amorphous Nb40Hf30La20Ti10 oxide by r2SCAN+rVV10 (remark: a learned potential made the glass; this method failed its lab check; its conductivities tend to be low) -> Allen–Feldman thermal conductivity κAF at T = 100 K 0.385 W m⁻¹ K⁻¹, Allen–Feldman thermal conductivity κAF at T = 150 K 0.527 W m⁻¹ K⁻¹, Allen–Feldman thermal conductivity κAF at T = 200 K 0.632 W m⁻¹ K⁻¹, Allen–Feldman thermal conductivity κAF at T = 250 K 0.709 W m⁻¹ K⁻¹, Allen–Feldman thermal conductivity κAF at T = 400 K 0.837 W m⁻¹ K⁻¹, Allen–Feldman thermal conductivity κAF at T = 500 K 0.877 W m⁻¹ K⁻¹
amorphous Ge23In15Te62 by r2SCAN+rVV10 (remark: a learned potential made the glass) -> average Born dynamical charge of germanium 2.16 e, average Born dynamical charge of indium 2.96 e, average Born dynamical charge of tellurium -1.51 e
amorphous Ga2O3, Si on Ga's site by HSE06 hybrid DFT (remark: this method missed its lab check; a learned potential made the glass; only 2 of 6 sites gave a value) -> SD of vertical charge transition level from E_VBM across defect sites (q: -1 → 0) 0.87 eV
amorphous zirconium tantalum niobium oxide (Ta/(Zr+Ta+Nb) = 0.3, Nb/(Zr+Ta+Nb) = 0.12) by r2SCAN+rVV10 (remark: a learned potential made the glass) -> specific heat capacity in the harmonic approximation at 100 K 0.156 J g⁻¹ K⁻¹, specific heat capacity in the harmonic approximation at 150 K 0.240 J g⁻¹ K⁻¹, specific heat capacity in the harmonic approximation at 200 K 0.305 J g⁻¹ K⁻¹, specific heat capacity in the harmonic approximation at 250 K 0.354 J g⁻¹ K⁻¹, specific heat capacity in the harmonic approximation at 300 K 0.389 J g⁻¹ K⁻¹, specific heat capacity in the harmonic approximation at 400 K 0.435 J g⁻¹ K⁻¹
amorphous indium aluminum zirconium oxide (Al/(In+Al+Zr) = 0.3, Zr/(In+Al+Zr) = 0.13) by r2SCAN+rVV10 (remark: a learned potential made the glass) -> average Born dynamical charge of aluminum 2.85 e, average Born dynamical charge of indium 3.27 e, average Born dynamical charge of oxygen -2.14 e, average Born dynamical charge of zirconium 4.87 e
amorphous Co72P23Ga5 by r2SCAN meta-GGA (remark: a learned potential made the glass) -> density ρ 7.961 g cm⁻³, mean coordination 11.795, mean bond length 2.487 Å, formation energy -0.165 eV atom⁻¹
amorphous SiBaAlON (28.2 at.% Si, 7.7 at.% Ba, 6.8 at.% Al, 23.5 at.% O and 33.8 at.% N) by r2SCAN+rVV10 (remark: a learned potential made the glass; this method failed its lab check; its conductivities tend to be low) -> Allen–Feldman thermal conductivity κAF at T = 100 K 0.345 W m⁻¹ K⁻¹, Allen–Feldman thermal conductivity κAF at T = 150 K 0.524 W m⁻¹ K⁻¹, Allen–Feldman thermal conductivity κAF at T = 200 K 0.659 W m⁻¹ K⁻¹, Allen–Feldman thermal conductivity κAF at T = 250 K 0.758 W m⁻¹ K⁻¹, Allen–Feldman thermal conductivity κAF at T = 400 K 0.933 W m⁻¹ K⁻¹, Allen–Feldman thermal conductivity κAF at T = 500 K 0.994 W m⁻¹ K⁻¹
amorphous silicon magnesium oxide (Mg/(Si+Mg) = 0.28) by r2SCAN meta-GGA (remark: a learned potential made the glass) -> formation energy -2.903 eV atom⁻¹
amorphous SiN0.515 (mass density 2.391 g cm⁻³) by r2SCAN meta-GGA (remark: a learned potential made the glass) -> DC dielectric constant 12.492
amorphous AlSiON (22.6 at.% Al, 16.3 at.% Si, 50.1 at.% O and 11 at.% N) by r2SCAN+rVV10 (remark: a learned potential made the glass; this method failed its lab check; its conductivities tend to be low) -> Allen–Feldman thermal conductivity κAF at T = 100 K 0.465 W m⁻¹ K⁻¹, Allen–Feldman thermal conductivity κAF at T = 150 K 0.716 W m⁻¹ K⁻¹, Allen–Feldman thermal conductivity κAF at T = 200 K 0.904 W m⁻¹ K⁻¹, Allen–Feldman thermal conductivity κAF at T = 250 K 1.04 W m⁻¹ K⁻¹, Allen–Feldman thermal conductivity κAF at T = 400 K 1.28 W m⁻¹ K⁻¹, Allen–Feldman thermal conductivity κAF at T = 500 K 1.36 W m⁻¹ K⁻¹
amorphous Sb23Ge14Se63 by r2SCAN+rVV10 (remark: a learned potential made the glass; this method failed its lab check; its conductivities tend to be low) -> thermal conductivity (Allen-Feldman, 300 K) 0.146 W m⁻¹ K⁻¹, thermal diffusivity (300 K) 0.114 mm²/s
amorphous Si44Ge22S34 by r2SCAN+rVV10 (remark: a learned potential made the glass) -> specific heat capacity in the harmonic approximation at 100 K 0.276 J g⁻¹ K⁻¹, specific heat capacity in the harmonic approximation at 150 K 0.385 J g⁻¹ K⁻¹, specific heat capacity in the harmonic approximation at 200 K 0.459 J g⁻¹ K⁻¹, specific heat capacity in the harmonic approximation at 250 K 0.507 J g⁻¹ K⁻¹, specific heat capacity in the harmonic approximation at 300 K 0.540 J g⁻¹ K⁻¹, specific heat capacity in the harmonic approximation at 400 K 0.577 J g⁻¹ K⁻¹
amorphous La2Si2O7, Na(i) by HSE06 hybrid DFT (remark: this method failed its lab check; a learned potential made the glass; the carrier often lies away from the defect) -> std. dev. of the +1/0 charge transition level (above VBM, over sites) 0.31 eV
amorphous silicon aluminum oxide (Al/(Si+Al) = 0.41) by r2SCAN+rVV10 (remark: a learned potential made the glass; this method failed its lab check; its conductivities tend to be low) -> Allen–Feldman thermal conductivity κAF at T = 100 K 0.438 W m⁻¹ K⁻¹, Allen–Feldman thermal conductivity κAF at T = 150 K 0.625 W m⁻¹ K⁻¹, Allen–Feldman thermal conductivity κAF at T = 200 K 0.759 W m⁻¹ K⁻¹, Allen–Feldman thermal conductivity κAF at T = 250 K 0.856 W m⁻¹ K⁻¹, Allen–Feldman thermal conductivity κAF at T = 400 K 1.03 W m⁻¹ K⁻¹, Allen–Feldman thermal conductivity κAF at T = 500 K 1.09 W m⁻¹ K⁻¹
amorphous Al2MgO4, B(i), mean over sites by r2SCAN meta-GGA (remark: the same calculation in HSE06 failed its lab check; a learned potential made the glass) -> (2+/3+) thermodynamic transition level above the valence band edge 3.51 eV, (+/2+) thermodynamic transition level above the valence band edge 2.53 eV, (+/3+) thermodynamic transition level above the valence band edge 3.02 eV
amorphous HfSiAlON (21 at.% Hf, 15.2 at.% Si, 2.7 at.% Al, 30.6 at.% O and 30.6 at.% N) by r2SCAN+rVV10 (remark: a learned potential made the glass; this method failed its lab check; its conductivities tend to be low) -> Allen–Feldman thermal conductivity κAF at T = 600 K 0.869 W m⁻¹ K⁻¹